{"formula": "Mg2Cu", "sg": "No. 70", "case": "with a the shortest axis and c the longest", "xc": "LAK", "remark": "not checked against measurements", "G/A (ballistic) across (111) [×10¹⁵ S/m²]": 0.552, "average Sharvin conductance per unit area over all plane orientations [×10¹⁵ S/m²]": 0.522}
{"formula": "BaPd", "sg": "Cmcm", "case": "r2SCAN structure, axes a < c < b", "xc": "r²SCAN+SOC", "G/A (ballistic) across (001) [×10¹⁵ S/m²]": 0.0885, "G/A (ballistic) across (100) [×10¹⁵ S/m²]": 0.0535, "G/A (ballistic) across (010) [×10¹⁵ S/m²]": 0.0584, "G/A (ballistic) across (110) [×10¹⁵ S/m²]": 0.0549, "G/A (ballistic) across (101) [×10¹⁵ S/m²]": 0.0788, "G/A (ballistic) across (011) [×10¹⁵ S/m²]": 0.0887}
{"formula": "NbSn2", "sg": "Fddd", "case": "r2SCAN structure, axes a < b < c", "xc": "r²SCAN+SOC", "G/A (ballistic) across (001) [×10¹⁵ S/m²]": 0.291, "G/A (ballistic) across (100) [×10¹⁵ S/m²]": 0.331, "G/A (ballistic) across (010) [×10¹⁵ S/m²]": 0.386, "G/A (ballistic) across (110) [×10¹⁵ S/m²]": 0.355, "G/A (ballistic) across (101) [×10¹⁵ S/m²]": 0.328, "G/A (ballistic) across (011) [×10¹⁵ S/m²]": 0.380}
{"formula": "ZrBe2", "sg": "No. 191", "xc": "r²SCAN", "remark": "not checked against measurements; the lattice has imaginary phonons at 295 K in one or more functionals", "G/A (ballistic) across (0001) [×10¹⁵ S/m²]": 0.940, "G/A (ballistic) across (10-10) [×10¹⁵ S/m²]": 0.641, "G/A (ballistic) across (11-20) [×10¹⁵ S/m²]": 0.660, "G/A (ballistic) across (10-11) [×10¹⁵ S/m²]": 0.835, "average Sharvin conductance per unit area over all plane orientations [×10¹⁵ S/m²]": 0.770}
{"formula": "KHgAs", "sg": "No. 194", "case": "r2SCAN structure", "xc": "HSE", "remark": "without dispersion, so weakly bound layers or chains may lie too far apart; its Fermi surface is small, so slight doping could change this greatly; it has a gap, or nearly one, in some functional, so may be no metal", "G/A (ballistic) across (0001) [×10¹⁵ S/m²]": 0.00273, "G/A (ballistic) across (10-10) [×10¹⁵ S/m²]": 0.0173, "G/A (ballistic) across (11-20) [×10¹⁵ S/m²]": 0.0173, "G/A (ballistic) across (10-11) [×10¹⁵ S/m²]": 0.0161}
{"formula": "CaCo2Si2", "sg": "No. 139", "xc": "HSE", "remark": "not checked against measurements; this method has a lower state, which isn't used", "G/A (ballistic) across (001) [×10¹⁵ S/m²]": 0.552, "G/A (ballistic) across (100) [×10¹⁵ S/m²]": 0.408, "G/A (ballistic) across (110) [×10¹⁵ S/m²]": 0.400, "G/A (ballistic) across (101) [×10¹⁵ S/m²]": 0.440, "G/A (ballistic) across (111) [×10¹⁵ S/m²]": 0.411, "average Sharvin conductance per unit area over all plane orientations [×10¹⁵ S/m²]": 0.456}
{"formula": "ScRu3C", "sg": "Pm-3m", "case": "r2SCAN structure", "xc": "r²SCAN+SOC", "G/A (ballistic) across (001) [×10¹⁵ S/m²]": 0.611, "G/A (ballistic) across (110) [×10¹⁵ S/m²]": 0.553, "G/A (ballistic) across (111) [×10¹⁵ S/m²]": 0.557}
{"formula": "YNi4Si", "sg": "No. 65", "case": "r2SCAN structure, axes c < a < b", "xc": "LAK", "G/A (ballistic) across (111) [×10¹⁵ S/m²]": 0.652}
{"formula": "W2NiB2", "sg": "No. 71", "case": "r2SCAN structure, axes a < b < c", "xc": "LAK", "G/A (ballistic) across (111) [×10¹⁵ S/m²]": 0.420}
{"formula": "YPtSn", "sg": "Pnma", "case": "r2SCAN structure, axes b < a < c", "xc": "LAK", "G/A (ballistic) across (001) [×10¹⁵ S/m²]": 0.326, "G/A (ballistic) across (100) [×10¹⁵ S/m²]": 0.334, "G/A (ballistic) across (010) [×10¹⁵ S/m²]": 0.516, "G/A (ballistic) across (110) [×10¹⁵ S/m²]": 0.465, "G/A (ballistic) across (101) [×10¹⁵ S/m²]": 0.332, "G/A (ballistic) across (011) [×10¹⁵ S/m²]": 0.486}
{"formula": "filled skutterudite LaOs4Sb12", "case": "r2SCAN structure", "xc": "HSE", "G/A (ballistic) across (001) [×10¹⁵ S/m²]": 0.194, "G/A (ballistic) across (110) [×10¹⁵ S/m²]": 0.202, "G/A (ballistic) across (111) [×10¹⁵ S/m²]": 0.209}
{"formula": "La2Au", "sg": "No. 62", "case": "r2SCAN structure, axes b < a < c", "xc": "GGA-PBEsol", "G/A (ballistic) across (001) [×10¹⁵ S/m²]": 0.248, "G/A (ballistic) across (100) [×10¹⁵ S/m²]": 0.374, "G/A (ballistic) across (010) [×10¹⁵ S/m²]": 0.400, "G/A (ballistic) across (110) [×10¹⁵ S/m²]": 0.412, "G/A (ballistic) across (101) [×10¹⁵ S/m²]": 0.345, "G/A (ballistic) across (011) [×10¹⁵ S/m²]": 0.382}
{"formula": "Li2AgAl", "sg": "No. 216", "case": "r2SCAN structure", "xc": "GGA-PBEsol", "G/A (ballistic) across (001) [×10¹⁵ S/m²]": 0.850, "G/A (ballistic) across (110) [×10¹⁵ S/m²]": 0.827, "G/A (ballistic) across (111) [×10¹⁵ S/m²]": 0.854}
{"formula": "LaRh3Si2", "sg": "No. 191", "xc": "TASK", "remark": "not checked against measurements; the lattice has imaginary phonons at 295 K in one or more functionals", "G/A (ballistic) across (0001) [×10¹⁵ S/m²]": 0.667, "G/A (ballistic) across (10-10) [×10¹⁵ S/m²]": 0.236, "G/A (ballistic) across (11-20) [×10¹⁵ S/m²]": 0.237, "G/A (ballistic) across (10-11) [×10¹⁵ S/m²]": 0.565, "average Sharvin conductance per unit area over all plane orientations [×10¹⁵ S/m²]": 0.419}
{"formula": "LuNiGa2", "sg": "No. 63", "case": "r2SCAN structure, axes a < c < b", "xc": "GGA-PBEsol", "G/A (ballistic) across (001) [×10¹⁵ S/m²]": 0.347, "G/A (ballistic) across (100) [×10¹⁵ S/m²]": 0.559, "G/A (ballistic) across (010) [×10¹⁵ S/m²]": 0.375, "G/A (ballistic) across (110) [×10¹⁵ S/m²]": 0.540, "G/A (ballistic) across (101) [×10¹⁵ S/m²]": 0.520, "G/A (ballistic) across (011) [×10¹⁵ S/m²]": 0.400}
{"formula": "C15 CsBi2", "case": "r2SCAN structure", "xc": "r²SCAN", "remark": "without dispersion, so weakly bound layers or chains may lie too far apart", "G/A (ballistic) across (001) [×10¹⁵ S/m²]": 0.481, "G/A (ballistic) across (110) [×10¹⁵ S/m²]": 0.490, "G/A (ballistic) across (111) [×10¹⁵ S/m²]": 0.437}
{"formula": "Lu3Cu4Si4", "sg": "No. 71", "case": "r2SCAN structure, axes a < b < c", "xc": "LAK", "G/A (ballistic) across (111) [×10¹⁵ S/m²]": 0.313}
{"formula": "ZrCl", "sg": "R-3m", "case": "r2SCAN structure", "xc": "HSE", "remark": "without dispersion, so weakly bound layers or chains may lie too far apart; the lattice has imaginary phonons at 295 K in one or more functionals", "G/A (ballistic) across (0001) [×10¹⁵ S/m²]": 0.00688, "G/A (ballistic) across (10-10) [×10¹⁵ S/m²]": 0.0661, "G/A (ballistic) across (11-20) [×10¹⁵ S/m²]": 0.0662, "G/A (ballistic) across (10-11) [×10¹⁵ S/m²]": 0.0657}
{"formula": "Ga", "sg": "Cmcm", "case": "r2SCAN structure, axes a < c < b", "xc": "GGA-PBEsol", "remark": "the lattice has imaginary phonons at 295 K in one or more functionals", "G/A (ballistic) across (001) [×10¹⁵ S/m²]": 1.26, "G/A (ballistic) across (100) [×10¹⁵ S/m²]": 0.978, "G/A (ballistic) across (010) [×10¹⁵ S/m²]": 1.02, "G/A (ballistic) across (110) [×10¹⁵ S/m²]": 0.992, "G/A (ballistic) across (101) [×10¹⁵ S/m²]": 1.15, "G/A (ballistic) across (011) [×10¹⁵ S/m²]": 1.20}
{"formula": "antiperovskite La3AlC", "case": "r2SCAN structure", "xc": "HSE", "G/A (ballistic) across (001) [×10¹⁵ S/m²]": 0.184, "G/A (ballistic) across (110) [×10¹⁵ S/m²]": 0.179, "G/A (ballistic) across (111) [×10¹⁵ S/m²]": 0.182}
{"formula": "B2 LuPd", "case": "r2SCAN structure", "xc": "r²SCAN+SOC", "G/A (ballistic) across (001) [×10¹⁵ S/m²]": 0.784, "G/A (ballistic) across (110) [×10¹⁵ S/m²]": 0.888, "G/A (ballistic) across (111) [×10¹⁵ S/m²]": 0.932}
{"formula": "β-ZrSi", "sg": "Cmcm", "xc": "LAK", "remark": "not checked against measurements", "G/A (ballistic) across (111) [×10¹⁵ S/m²]": 0.312, "average Sharvin conductance per unit area over all plane orientations [×10¹⁵ S/m²]": 0.321}
{"formula": "hexagonal YPdAl", "sg": "P-62m", "case": "r2SCAN structure", "xc": "GGA-PBEsol", "G/A (ballistic) across (0001) [×10¹⁵ S/m²]": 0.733, "G/A (ballistic) across (10-10) [×10¹⁵ S/m²]": 0.407, "G/A (ballistic) across (11-20) [×10¹⁵ S/m²]": 0.410, "G/A (ballistic) across (10-11) [×10¹⁵ S/m²]": 0.689}
{"formula": "LaIrAs", "sg": "I41md", "case": "r2SCAN structure", "xc": "r²SCAN+SOC", "G/A (ballistic) across (001) [×10¹⁵ S/m²]": 0.278, "G/A (ballistic) across (100) [×10¹⁵ S/m²]": 0.327, "G/A (ballistic) across (110) [×10¹⁵ S/m²]": 0.361, "G/A (ballistic) across (101) [×10¹⁵ S/m²]": 0.337, "G/A (ballistic) across (111) [×10¹⁵ S/m²]": 0.364}
{"formula": "Heusler MgNi2In", "sg": "Fm-3m", "case": "r2SCAN structure", "xc": "r²SCAN+SOC", "G/A (ballistic) across (001) [×10¹⁵ S/m²]": 0.953, "G/A (ballistic) across (110) [×10¹⁵ S/m²]": 0.976, "G/A (ballistic) across (111) [×10¹⁵ S/m²]": 1.02}
{"formula": "CaCu5", "sg": "No. 191", "case": "r2SCAN structure", "xc": "LAK", "G/A (ballistic) across (0001) [×10¹⁵ S/m²]": 0.920, "G/A (ballistic) across (10-10) [×10¹⁵ S/m²]": 0.654, "G/A (ballistic) across (11-20) [×10¹⁵ S/m²]": 0.675, "G/A (ballistic) across (10-11) [×10¹⁵ S/m²]": 0.873}
{"formula": "beta1-Cu3Al", "sg": "No. 225", "xc": "RPBE", "remark": "not checked against measurements; the lattice has imaginary phonons at 295 K in one or more functionals", "G/A (ballistic) across (001) [×10¹⁵ S/m²]": 1.01, "G/A (ballistic) across (110) [×10¹⁵ S/m²]": 0.991, "G/A (ballistic) across (111) [×10¹⁵ S/m²]": 1.05, "average Sharvin conductance per unit area over all plane orientations [×10¹⁵ S/m²]": 1.02}
{"formula": "ScPtZn", "sg": "No. 63", "case": "r2SCAN structure, axes a < c < b", "xc": "HSE", "G/A (ballistic) across (111) [×10¹⁵ S/m²]": 0.617}
{"formula": "SrPtIn4", "sg": "No. 63", "case": "r2SCAN structure, axes a < c < b", "xc": "GGA-PBEsol", "G/A (ballistic) across (111) [×10¹⁵ S/m²]": 0.467}
{"formula": "YPdGa2", "sg": "No. 63", "case": "r2SCAN structure, axes a < c < b", "xc": "r²SCAN+SOC", "G/A (ballistic) across (111) [×10¹⁵ S/m²]": 0.493}
{"formula": "Sr3Al2Si2", "sg": "No. 71", "case": "r2SCAN structure, axes a < b < c", "xc": "HSE", "G/A (ballistic) across (111) [×10¹⁵ S/m²]": 0.222}
{"formula": "LiPd2Sn", "sg": "No. 225", "case": "r2SCAN structure", "xc": "LAK", "remark": "the lattice has imaginary phonons at 295 K in one or more functionals", "G/A (ballistic) across (001) [×10¹⁵ S/m²]": 0.907, "G/A (ballistic) across (110) [×10¹⁵ S/m²]": 0.900, "G/A (ballistic) across (111) [×10¹⁵ S/m²]": 0.920}